## IrMoSr in P4/nmm
PBEsol+DMFT results
highest long-lived on-site d-electron moment in the paramagnetic (PM) phase: 0.178 μ_B
instantaneous d-shell moment (maximum over sites): 1.785 μ_B
m*/m$_{band}$: 1.100

## NiReB$_{2}$ in Amm2
PBEsol+DMFT results
highest long-lived on-site d-electron moment in the paramagnetic (PM) phase: 0.042 μ_B
instantaneous d-shell moment (maximum over sites): 1.058 μ_B
m*/m$_{band}$: 1.089

## Mn3FeAg2Al6 in I4mm
PBEsol+DMFT results
highest long-lived on-site d-electron moment in the paramagnetic (PM) phase: 2.174 μ_B
instantaneous d-shell moment (maximum over sites): 2.690 μ_B

## rutile VO2 in P42/mnm
PBEsol+DMFT results
highest long-lived on-site d-electron moment in the paramagnetic (PM) phase: 0.648 μ_B
instantaneous d-shell moment (maximum over sites): 1.573 μ_B
m*/m$_{band}$: 2.022

## Ti3Ir2Ga3 in P-62m
PBEsol+DMFT results
highest long-lived on-site d-electron moment in the paramagnetic (PM) phase: 0.044 μ_B
instantaneous d-shell moment (maximum over sites): 1.577 μ_B
m*/m$_{band}$: 1.108

## PdNiRu$_{2}$P$_{2}$ in P$\bar{4}$m2
PBEsol+DMFT results
highest long-lived on-site d-electron moment in the paramagnetic (PM) phase: 0.103 μ_B
instantaneous d-shell moment (maximum over sites): 1.474 μ_B
m*/m$_{band}$: 1.175

## Ag$_{3}$Pd$_{2}$ in R$\bar{3}$m
PBEsol+DMFT results
highest long-lived on-site d-electron moment in the paramagnetic (PM) phase: 0.015 μ_B
instantaneous d-shell moment (maximum over sites): 0.596 μ_B
m*/m$_{band}$: 1.031

## AgNi$_{6}$Sb in P$\bar{6}$m2, constrained to the Ni$_{6}$InSb lattice
PBEsol+DMFT results
highest long-lived on-site d-electron moment in the paramagnetic (PM) phase: 0.239 μ_B
instantaneous d-shell moment (maximum over sites): 1.001 μ_B
m*/m$_{band}$: 2.013

## Ti2FeIr2PdAl2 in P-4m2, +2% biaxial strain in the (001) plane
PBEsol+DMFT results
highest long-lived on-site d-electron moment in the paramagnetic (PM) phase: 0.703 μ_B
instantaneous d-shell moment (maximum over sites): 1.795 μ_B
m*/m$_{band}$: 1.642

## RhLiTe$_{2}$ in P$\bar{3}$m1
PBEsol+DMFT results
highest long-lived on-site d-electron moment in the paramagnetic (PM) phase: 0.050 μ_B
instantaneous d-shell moment (maximum over sites): 1.134 μ_B
m*/m$_{band}$: 1.051

## AlZnAuTi in Pmmm
PBEsol+DMFT results
highest long-lived on-site d-electron moment in the paramagnetic (PM) phase: 0.256 μ_B
instantaneous d-shell moment (maximum over sites): 1.714 μ_B
m*/m$_{band}$: 1.210

## Ni$_{3}$CoS$_{4}$ in P$\bar{4}$3m
PBEsol+DMFT results
highest long-lived on-site d-electron moment in the paramagnetic (PM) phase: 0.343 μ_B
instantaneous d-shell moment (maximum over sites): 1.533 μ_B
m*/m$_{band}$: 1.405

## titanium aluminide in Fd$\bar{3}$m
PBEsol+DMFT results
highest long-lived on-site d-electron moment in the paramagnetic (PM) phase: 0.624 μ_B
instantaneous d-shell moment (maximum over sites): 1.770 μ_B
m*/m$_{band}$: 1.553

## hcp cobalt, uniaxial strain ∥ [1$\bar{1}$00]: +1%
PBEsol+DMFT results
highest long-lived on-site d-electron moment in the paramagnetic (PM) phase: 0.655 μ_B
instantaneous d-shell moment (maximum over sites): 1.587 μ_B
m*/m$_{band}$: 2.031

## VTaN$_{2}$ in Pmma
PBEsol+DMFT results
highest long-lived on-site d-electron moment in the paramagnetic (PM) phase: 0.226 μ_B
instantaneous d-shell moment (maximum over sites): 1.738 μ_B
m*/m$_{band}$: 1.284

## Zr2MoAu in Fm-3m, +1% biaxial strain in the (001) plane
PBEsol+DMFT results
highest long-lived on-site d-electron moment in the paramagnetic (PM) phase: 0.100 μ_B
instantaneous d-shell moment (maximum over sites): 1.694 μ_B
m*/m$_{band}$: 1.032